Simulation summary

Q: What does mBEEF give for the (010) surface of AuAsTe [Cm] (4.0 Å film) (remark: doubtful: it includes the strain energy of another functional's geometry)?
A: The specific surface energy is 0.19 J m-2.

Q: What does HSE06 give for the (010) orthorhombic Ta2NbW3 surface [Cmmm] (13.6 Å thick film)?
A: The DOS near EF (about ±0.2 eV) is 0.683 states/eV per atom.

Task: estimate the PBEsol result for CeScSb [I4/mmm].
Answer: cell length a 4.404 Å, c 16.25 Å, D_calc 6.468 g/cm3, avg. NN distance rNN 3.084 Å and smallest interatomic separation 3.024 Å

Q: What does HSE06 give for orthorhombic Co6CuAg [Pmm2] (remark: doubtful: the cell isn't fully relaxed)?
A: The formation energy from the elements is 0.07 eV atom⁻¹.

Task: estimate the r²SCAN result for the (010) surface of Al4CO4 [Cmc21] (8.6 Å film).
Answer: computed minimum direct band gap 0.856 eV

Q: What does HSE12s give for tetragonal SrMnNiGe2 [I-4m2]?
A: The magnetic moment per atom is 0.76 Bohr magnetons per atom.

Task: estimate the HISS result for the (11-20) rhombohedral Hf3C2 surface [R-3m] (8.2 Å thick film).
Answer: DOS near EF (about ±0.2 eV) 0.398 states/eV per atom

Q: What does PBEsol give for the point defect C_N (next to 2 Nb and 4 Zr) in tetragonal Zr2TiNb2N5 [I4mm] (site fraction 1/25)?
A: The DOS near EF (about ±0.4 eV) is 0.411 states/eV per atom.

Q: What does r2SCAN+rVV10 give for the (111) cubic RhNi3 surface [Pm-3m] (6.2 Å thick film)?
A: The DOS near EF (about ±0.2 eV) is 0.895 states/eV per atom, the near-EF spin polarization is -60.69 % and the largest atomic spin magnetic moment is 1.059 μ_B.

Task: estimate the r2SCAN+D3(BJ) result for Na substituting for Ca in CaLaAl2Si2 [P-3m1] (1 in 4).
Answer: ΔE_sub 1.61 eV

Task: estimate the r²SCAN result for the point defect V_Ge× in tetragonal Hf4GeSi [I422] (simulation box of 24 atoms).
Answer: DOS near EF (about ±0.4 eV) 0.479 states/eV per atom

Q: What does HSE06 give for the (100) tetragonal CsAgCl2 surface (7.4 Å thick film)?
A: The specific surface energy is 0.16 J m-2.

Task: estimate the r2SCAN+rVV10 result for the (11-20) surface of V2CoNi2Si4 [P3m1] (7.5 Å film) (remark: doubtful: it includes the strain energy of another functional's geometry).
Answer: specific surface energy 1.96 J m-2

Q: What does r2SCAN+SOC give for the point defect Sn_Hf (4-fold site) in tetragonal Hf3Ge2 [P4/mbm] (site fraction 1/18)?
A: The DOS near EF (about ±0.4 eV) is 0.489 states/eV per atom.

Q: What does HSE06 give for the point defect Bi_Sn (7-fold site) in cubic Ru3Sn7 [Im-3m] (site fraction 1/28)?
A: The computed highest occupied to lowest unoccupied eigenvalue gap is 0.000 eV.

Q: What does HSE06 give for the (11-20) trigonal BaZn2Sb2 surface [P-3m1] (6.8 Å thick film)?
A: The ionization potential (IP) is 3.77 eV.